compound & symmetry & method & result \\
\hline
La2SeS2 & Cmc2_1 & r2SCAN+rVV10 & valence-band separation Ev1 − Ev2 0.50 eV \\
Rb2GaBS4 & Fddd & r2SCAN+rVV10 shifted to the HSE06 gap & direct optical absorption onset E_onset at 1 μm⁻¹ 4.45 eV; theoretical optical absorption onset relative to Eg 0.52 eV; direct optical absorption onset E_onset at 10 μm⁻¹ 5.32 eV; optical absorption coefficient for vertical transitions at a wavelength of 589 nm 0.00 per μm; ideal solar cell efficiency for a 0.5 μm thick absorber with direct absorption only 0.0 % \\
SrSi & Immm & r2SCAN meta-GGA & ρλ product along the least favorable axis 150 ×10⁻¹⁶ Ω m²; transport spin polarization -11 % \\
YNi4Cd & F-43m & r2SCAN meta-GGA & average Y Bader charge 1.62 e; average Ni Bader charge -0.42 e; average Cd Bader charge 0.07 e \\
C4H11NO6P2 & P-1 & r2SCAN+rVV10 & nearest-neighbour H–O distance 1.02 Å; nearest-neighbour H–N distance 1.03 Å; nearest-neighbour C–H distance 1.09 Å; nearest-neighbour C–N distance 1.50 Å; nearest-neighbour P–O distance 1.50 Å \\
Chevrel-phase PuMo6Se8 & - & r2SCAN meta-GGA & nearest-neighbour Mo–Se distance 2.52 Å; nearest-neighbour Pu–Se distance 2.88 Å \\
Ca2UPuP4 & P2/m & r2SCAN meta-GGA & formation energy from the elements -1.4 eV per atom \\
BaSn4 & Cmcm & r2SCAN meta-GGA & ρλ product along the least favorable axis 19.5 ×10⁻¹⁶ Ω m² \\